Relaxed structures from a DFT study of Ge on As's site at the B core of the 90° Shockley partial in BAs (F-43m)

They can include metastable forms and reference structures, such as a clean host or a free molecule. Learned potentials proposed many of the starting structures, and made any amorphous part.

The defect in the dipole's cell (As287B288Ge, charge +1), relaxed in r2SCAN:
576
Lattice="16.5858 -16.6472 0.0114 18.557 16.6472 -0.0169 0 0 13.5337" pbc="T T T"
As 17.324 -14.203 0.024
B 19.239 -13.494 0.023
As 13.283 -11.439 0.017
As 19.148 -11.422 0.016
B 15.236 -10.737 0.018
B 21.067 -10.705 0.01
As 9.282 -8.678 0.018
As 15.201 -8.653 0.013
As 21.037 -8.65 0.008
B 17.159 -7.966 0.013
As 17.178 -5.888 0.012
As 22.985 -5.919 0.003
B 24.931 -5.265 0.019
B 7.263 -5.168 0.007
B 13.263 -5.174 0.008
B 19.142 -5.204 0.009
As 24.963 -3.212 0.029
As 13.345 -3.085 0.008
As 19.224 -3.129 0.008
B 21.196 -2.451 0
B 3.21 -2.433 0.022
B 15.358 -2.415 0.01
As 15.576 -0.339 0.021
B 0.984 0.356 0.033
B 17.56 0.351 0.004
As 17.795 2.424 0.008
As 29.994 2.377 0.017
As 6.485 2.489 0.005
As 12.067 2.549 0.021
B 25.822 3.015 0.036
B 19.784 3.118 0.006
B 31.936 3.129 0.011
B 14.003 3.175 0.008
As 25.848 5.136 0.017
As 14.079 5.226 0.008
As 19.891 5.195 0.006
B 27.839 5.846 0.007
B 16.021 5.902 0.006
B 21.873 5.876 0.009
As 10.249 7.973 -0.007
As 16.053 7.963 0.006
As 21.907 7.965 0.007
B 12.189 8.632 0.014
B 17.994 8.659 0.003
B 23.877 8.657 0.011
As 12.181 10.673 0.031
As 17.976 10.732 0.002
As 23.862 10.758 0.002
B 14.103 11.371 -0.004
B 19.914 11.432 0.002
As 19.833 13.511 0.004
B 15.94 14.178 -0.007
B 26.905 -2.585 0.108
As 2.984 -0.338 0.062
B 6.736 0.395 0.075
B 11.608 0.564 0.288
As 27.213 -0.589 0.413
B 9.949 0.555 0.983
As 29.49 -0.558 1.545
As 9.321 2.537 1.528
As 10.305 -3.002 1.588
B 7.361 5.96 1.645
As 14.405 -14.212 1.711
B 16.332 -13.499 1.714
As 16.233 -11.426 1.709
As 22.035 -11.398 1.692
B 12.254 -10.78 1.708
B 18.17 -10.73 1.707
As 12.235 -8.666 1.7
As 18.134 -8.658 1.703
As 23.929 -8.653 1.679
B 8.291 -7.962 1.71
B 14.21 -7.968 1.706
B 20.077 -7.964 1.701
B 25.873 -8.009 1.695
As 25.872 -5.979 1.705
As 14.229 -5.872 1.705
As 20.094 -5.898 1.7
As 8.29 -5.834 1.695
B 16.212 -5.194 1.705
B 22.043 -5.222 1.696
B 10.28 -5.125 1.651
As 22.111 -3.154 1.697
As 4.243 -3.1 1.717
As 16.297 -3.113 1.707
B 29.7 -2.585 1.697
B 24.063 -2.494 1.714
B 6.206 -2.371 1.729
B 12.386 -2.356 1.682
B 18.286 -2.427 1.7
As 18.483 -0.353 1.69
As 24.237 -0.41 1.682
B 20.484 0.341 1.667
B 33.229 0.348 1.685
B 14.695 0.364 1.725
As 14.902 2.441 1.702
As 20.745 2.412 1.69
As 3.635 2.454 1.707
B 28.87 2.983 1.705
B 16.864 3.125 1.701
B 22.78 3.076 1.692
B 5.516 3.193 1.687
B 11.177 3.295 1.683
As 28.827 5.122 1.697
As 16.967 5.198 1.697
As 22.859 5.169 1.697
As 11.202 5.303 1.692
B 24.859 5.835 1.717
B 13.141 5.929 1.698
B 18.928 5.891 1.697
As 13.157 7.968 1.705
As 18.966 7.968 1.696
As 24.878 7.958 1.703
B 15.089 8.653 1.697
B 20.925 8.663 1.697
As 15.071 10.709 1.697
As 20.911 10.748 1.695
B 16.993 11.417 1.693
B 22.866 11.457 1.696
As 16.916 13.486 1.688
B 18.827 14.199 1.692
As 18.615 16.292 1.697
B 27.803 -5.324 1.754
As 27.797 -3.295 1.798
As 12.73 -0.282 1.765
B 3.96 0.374 1.766
As 26.738 2.315 1.776
As 6.028 -0.269 1.863
B 26.193 0.283 1.939
As 9.848 -0.233 3.022
B 8.348 3.268 3.25
B 9.399 -2.304 3.291
As 32.276 -0.383 3.344
B 23.303 0.304 3.344
B 30.234 0.31 3.317
As 8.327 5.295 3.317
As 17.328 -14.203 3.405
B 19.24 -13.491 3.407
As 13.279 -11.445 3.398
As 19.147 -11.424 3.398
B 15.234 -10.742 3.398
B 21.068 -10.722 3.391
As 9.279 -8.679 3.399
As 15.201 -8.658 3.395
As 21.034 -8.665 3.389
B 11.249 -7.951 3.387
B 17.159 -7.969 3.394
B 22.967 -7.986 3.377
As 17.18 -5.892 3.393
As 22.971 -5.945 3.386
As 11.257 -5.83 3.369
B 24.913 -5.321 3.391
B 13.252 -5.16 3.397
B 19.141 -5.204 3.391
B 7.311 -5.111 3.398
As 24.927 -3.301 3.397
As 30.638 -3.211 3.408
As 13.312 -3.062 3.405
As 19.224 -3.131 3.389
As 7.296 -2.972 3.392
B 3.199 -2.434 3.401
B 15.342 -2.408 3.403
B 21.187 -2.448 3.386
As 21.351 -0.371 3.37
As 2.969 -0.341 3.414
As 15.556 -0.333 3.438
B 0.993 0.357 3.392
B 11.789 0.393 3.44
B 17.566 0.352 3.408
As 17.8 2.425 3.392
As 23.715 2.364 3.414
As 29.964 2.385 3.378
As 12.03 2.481 3.371
As 6.463 2.553 3.392
B 13.978 3.14 3.391
B 19.791 3.116 3.385
B 31.924 3.119 3.378
As 25.842 5.13 3.434
As 14.065 5.207 3.388
As 19.895 5.196 3.386
B 27.838 5.84 3.396
B 16.014 5.889 3.388
B 21.88 5.879 3.387
B 10.249 5.961 3.376
As 10.249 7.989 3.386
As 16.048 7.954 3.387
As 21.915 7.973 3.386
B 12.193 8.633 3.401
B 17.99 8.654 3.388
B 23.891 8.674 3.391
As 12.187 10.667 3.42
As 17.972 10.727 3.385
As 23.888 10.788 3.385
B 14.101 11.38 3.396
B 19.909 11.427 3.385
As 19.827 13.504 3.381
B 15.935 14.179 3.377
B 26.825 -2.597 3.506
B 25.812 3.009 3.477
B 6.915 0.557 3.685
As 26.513 -0.593 3.812
B 8.562 0.548 4.395
As 24.224 -0.567 4.929
As 9.192 2.518 4.93
As 10.293 -3 5.041
B 33.219 0.347 5.047
B 7.368 5.949 5.032
As 14.39 -14.215 5.09
B 16.324 -13.506 5.095
As 16.228 -11.431 5.092
As 22.032 -11.389 5.09
B 12.278 -10.748 5.089
B 18.166 -10.735 5.09
As 18.129 -8.663 5.087
As 23.933 -8.655 5.066
As 12.25 -8.65 5.08
B 8.289 -7.966 5.092
B 14.219 -7.959 5.085
B 20.071 -7.973 5.082
B 25.871 -7.993 5.087
As 25.871 -5.96 5.096
As 14.237 -5.87 5.083
As 20.084 -5.912 5.082
As 8.289 -5.84 5.089
B 27.807 -5.31 5.123
B 16.218 -5.194 5.084
B 22.029 -5.245 5.077
B 10.273 -5.126 5.067
As 22.08 -3.195 5.077
As 4.224 -3.118 5.087
As 16.307 -3.116 5.085
B 24.021 -2.581 5.074
B 29.659 -2.509 5.088
B 6.167 -2.373 5.078
B 12.34 -2.351 5.117
B 18.294 -2.426 5.082
As 18.495 -0.351 5.09
As 29.478 -0.413 5.055
B 20.474 0.347 5.071
B 3.842 0.371 5.121
B 14.579 0.37 5.143
As 14.887 2.439 5.09
As 20.732 2.418 5.082
As 3.631 2.461 5.088
B 16.86 3.12 5.082
B 22.749 3.098 5.084
B 28.952 3.087 5.096
B 5.519 3.213 5.089
B 11.129 3.172 5.059
As 11.176 5.233 5.062
As 16.965 5.196 5.08
As 22.849 5.183 5.084
As 28.877 5.176 5.084
B 13.121 5.896 5.081
B 18.928 5.887 5.079
B 24.845 5.859 5.101
As 13.146 7.947 5.087
As 18.966 7.965 5.078
As 24.872 7.968 5.088
B 15.085 8.635 5.079
B 20.924 8.657 5.079
As 15.073 10.692 5.078
As 20.907 10.741 5.076
B 16.992 11.415 5.076
B 22.86 11.444 5.077
As 16.92 13.489 5.07
B 18.833 14.199 5.072
As 18.628 16.293 5.06
As 27.796 -3.277 5.16
As 5.795 -0.287 5.171
As 12.501 -0.261 5.237
As 26.985 2.349 5.165
B 27.529 0.306 5.327
As 8.666 -0.263 6.405
B 9.146 -2.338 6.673
As 21.429 -0.379 6.728
As 32.355 -0.376 6.749
B 23.482 0.305 6.7
B 30.412 0.304 6.716
As 23.753 2.373 6.745
B 8.344 3.248 6.66
As 8.319 5.28 6.718
As 17.324 -14.203 6.79
B 19.239 -13.494 6.79
As 13.283 -11.439 6.784
As 19.148 -11.422 6.782
B 15.236 -10.736 6.785
B 21.067 -10.704 6.777
As 9.282 -8.677 6.784
As 15.201 -8.653 6.78
As 21.037 -8.65 6.775
B 11.253 -7.961 6.769
B 17.159 -7.966 6.779
B 22.975 -7.969 6.761
As 17.178 -5.888 6.778
As 22.985 -5.919 6.77
As 11.269 -5.847 6.753
B 24.931 -5.265 6.786
B 7.263 -5.167 6.78
B 13.263 -5.174 6.774
B 19.142 -5.204 6.775
As 24.963 -3.212 6.797
As 30.64 -3.226 6.763
As 7.182 -3.066 6.774
As 13.347 -3.085 6.774
As 19.224 -3.129 6.775
B 21.196 -2.451 6.767
B 3.209 -2.432 6.793
B 15.358 -2.415 6.774
As 2.984 -0.338 6.831
As 15.576 -0.34 6.788
B 0.984 0.355 6.798
B 6.737 0.393 6.844
B 17.56 0.351 6.77
As 17.795 2.424 6.775
As 29.994 2.377 6.784
As 6.484 2.489 6.771
As 12.068 2.549 6.787
B 25.823 3.015 6.803
B 19.784 3.118 6.773
B 31.936 3.129 6.778
B 14.003 3.175 6.775
As 25.848 5.136 6.784
As 14.079 5.226 6.775
As 19.891 5.195 6.773
B 27.839 5.846 6.771
B 10.248 5.939 6.752
B 16.022 5.902 6.772
B 21.873 5.877 6.776
As 10.249 7.973 6.76
As 16.054 7.963 6.773
As 21.907 7.965 6.774
B 12.189 8.632 6.781
B 17.994 8.659 6.77
B 23.877 8.657 6.779
As 12.181 10.673 6.798
As 17.977 10.732 6.769
As 23.862 10.759 6.773
B 14.103 11.37 6.763
B 19.915 11.432 6.77
As 19.833 13.511 6.766
B 15.94 14.178 6.761
B 26.904 -2.585 6.876
B 11.611 0.564 7.055
As 27.213 -0.589 7.18
B 9.954 0.554 7.754
As 29.49 -0.558 8.312
As 9.32 2.539 8.297
As 23.929 -8.654 8.446
B 10.276 -5.123 8.42
As 10.308 -2.993 8.369
B 12.386 -2.358 8.444
As 24.237 -0.409 8.449
B 20.484 0.341 8.434
B 7.361 5.959 8.412
As 14.405 -14.212 8.478
B 16.333 -13.499 8.481
As 16.233 -11.426 8.475
As 22.034 -11.398 8.459
B 12.254 -10.78 8.474
B 18.17 -10.73 8.473
As 12.234 -8.666 8.467
As 18.134 -8.658 8.469
B 8.293 -7.963 8.471
B 14.21 -7.967 8.473
B 20.076 -7.964 8.467
B 25.873 -8.01 8.462
As 25.871 -5.979 8.472
As 14.229 -5.872 8.473
As 20.093 -5.898 8.467
As 8.287 -5.836 8.474
B 27.803 -5.325 8.52
B 16.212 -5.194 8.471
B 22.043 -5.222 8.463
As 22.111 -3.154 8.464
As 4.249 -3.095 8.48
As 16.295 -3.112 8.474
B 29.7 -2.585 8.464
B 24.063 -2.495 8.481
B 6.197 -2.37 8.491
B 18.285 -2.428 8.467
As 18.482 -0.353 8.457
As 12.733 -0.282 8.531
B 33.23 0.348 8.452
B 3.962 0.378 8.532
B 14.697 0.364 8.492
As 26.738 2.315 8.543
As 14.904 2.441 8.468
As 20.744 2.411 8.457
As 3.634 2.456 8.474
B 28.87 2.984 8.472
B 16.865 3.125 8.468
B 22.78 3.076 8.459
B 5.515 3.193 8.454
B 11.178 3.293 8.451
As 28.826 5.124 8.463
As 16.967 5.198 8.464
As 22.858 5.169 8.464
As 11.201 5.303 8.459
B 24.858 5.836 8.484
B 13.141 5.928 8.465
B 18.928 5.891 8.464
As 13.157 7.968 8.471
As 18.967 7.969 8.463
As 24.878 7.959 8.471
B 15.089 8.653 8.464
B 20.925 8.664 8.464
As 15.072 10.71 8.464
As 20.914 10.75 8.463
B 16.994 11.417 8.46
B 22.868 11.459 8.467
As 16.918 13.487 8.455
B 18.83 14.199 8.459
As 18.616 16.292 8.464
As 27.797 -3.295 8.565
As 6.02 -0.277 8.628
B 26.193 0.283 8.707
As 9.86 -0.233 9.789
B 8.348 3.265 10.018
B 22.967 -7.987 10.144
As 11.255 -5.829 10.136
B 9.373 -2.306 10.058
As 21.351 -0.371 10.137
As 32.277 -0.383 10.111
B 23.303 0.303 10.111
B 30.235 0.311 10.083
As 29.963 2.386 10.145
As 12.034 2.484 10.138
B 31.924 3.119 10.145
As 8.326 5.293 10.085
B 10.249 5.959 10.143
As 19.832 13.506 10.149
B 15.937 14.179 10.144
As 17.328 -14.202 10.172
B 19.24 -13.489 10.174
As 13.278 -11.445 10.165
As 19.146 -11.423 10.165
B 15.234 -10.742 10.165
B 21.068 -10.722 10.158
As 9.278 -8.677 10.166
As 15.2 -8.658 10.162
As 21.034 -8.665 10.156
B 11.248 -7.951 10.154
B 17.159 -7.969 10.161
As 17.179 -5.892 10.16
As 22.971 -5.945 10.152
B 24.913 -5.322 10.157
B 13.251 -5.159 10.164
B 19.141 -5.204 10.158
B 7.312 -5.114 10.166
As 24.927 -3.301 10.164
As 30.639 -3.21 10.175
As 13.31 -3.062 10.172
As 19.222 -3.131 10.156
Ge 7.301 -2.961 10.159
B 3.205 -2.434 10.169
B 15.34 -2.408 10.17
B 21.186 -2.448 10.152
As 2.972 -0.339 10.182
As 15.556 -0.334 10.205
B 0.995 0.358 10.159
B 11.79 0.397 10.206
B 17.566 0.352 10.175
As 17.8 2.425 10.158
As 23.715 2.365 10.18
As 6.46 2.55 10.158
B 25.812 3.009 10.244
B 13.98 3.141 10.157
B 19.791 3.115 10.152
As 25.842 5.132 10.201
As 14.067 5.209 10.155
As 19.895 5.195 10.153
B 27.838 5.841 10.163
B 16.015 5.89 10.155
B 21.878 5.878 10.154
As 10.249 7.988 10.153
As 16.049 7.955 10.154
As 21.915 7.971 10.153
B 12.193 8.632 10.167
B 17.991 8.655 10.154
B 23.885 8.675 10.158
As 12.187 10.667 10.187
As 17.974 10.728 10.152
As 23.899 10.788 10.152
B 14.101 11.38 10.163
B 19.912 11.429 10.152
B 26.825 -2.597 10.273
B 6.908 0.552 10.445
As 26.513 -0.593 10.579
B 8.56 0.542 11.153
As 24.223 -0.567 11.696
As 9.195 2.517 11.697
As 23.933 -8.655 11.832
As 12.249 -8.65 11.846
B 20.071 -7.974 11.849
As 14.236 -5.87 11.85
As 20.084 -5.912 11.849
As 8.286 -5.843 11.844
B 22.029 -5.246 11.844
B 10.269 -5.124 11.832
As 22.08 -3.195 11.844
As 10.293 -2.993 11.794
B 24.02 -2.581 11.841
B 6.165 -2.371 11.843
B 18.292 -2.426 11.85
As 29.478 -0.413 11.822
B 20.474 0.346 11.838
B 33.22 0.347 11.814
As 20.732 2.418 11.849
B 16.86 3.121 11.849
B 11.131 3.172 11.825
As 11.177 5.234 11.83
As 16.965 5.197 11.848
B 7.368 5.949 11.799
B 13.122 5.896 11.847
B 18.929 5.887 11.846
As 18.966 7.965 11.845
B 15.085 8.636 11.846
B 20.924 8.657 11.845
As 15.073 10.692 11.845
As 20.91 10.744 11.842
B 16.993 11.415 11.843
B 22.863 11.447 11.839
As 16.922 13.49 11.838
B 18.837 14.2 11.84
As 18.629 16.294 11.827
As 14.39 -14.215 11.857
B 16.324 -13.505 11.862
As 16.228 -11.43 11.859
As 22.032 -11.389 11.858
B 12.278 -10.748 11.857
B 18.166 -10.735 11.857
As 18.129 -8.663 11.854
B 8.291 -7.968 11.864
B 14.218 -7.959 11.853
B 25.871 -7.994 11.854
As 25.871 -5.96 11.862
B 27.807 -5.31 11.89
B 16.217 -5.194 11.852
As 27.796 -3.277 11.927
As 4.231 -3.11 11.859
As 16.305 -3.116 11.852
B 29.659 -2.509 11.854
B 12.338 -2.353 11.888
As 18.494 -0.351 11.857
As 5.79 -0.288 11.94
B 3.844 0.377 11.89
B 14.579 0.37 11.911
As 26.984 2.349 11.932
As 14.888 2.44 11.857
As 3.63 2.464 11.856
B 22.749 3.097 11.851
B 28.952 3.087 11.864
B 5.52 3.213 11.855
As 22.848 5.183 11.851
As 28.876 5.177 11.851
B 24.845 5.859 11.869
As 13.147 7.948 11.854
As 24.873 7.969 11.853
As 12.501 -0.261 12.004
B 27.529 0.306 12.094
As 8.664 -0.265 13.165
B 9.144 -2.339 13.429
B 8.346 3.248 13.426
B 11.254 -7.961 13.536
B 22.975 -7.969 13.528
As 11.269 -5.848 13.515
As 30.64 -3.226 13.529
As 7.182 -3.067 13.532
As 21.43 -0.38 13.495
As 32.355 -0.376 13.515
B 23.482 0.304 13.467
B 30.412 0.305 13.483
As 23.753 2.373 13.512
As 8.318 5.28 13.484
B 10.248 5.939 13.519
